DFT results

With PBEsol on HSE06 geometries, we obtain for nickel replacing titanium (Ni_{Ti}) in anatase TiO2 (charge -1, spin 1/2, about D2d symmetry, nucleus: Ti with 6 O at 1.85 to 1.99 Å, 3.75 Å from the atom with the most spin, mean of 4 alike) (remark: not checked against measurements) an e²qQ/h of ⁴⁷Ti of -13.2 MHz.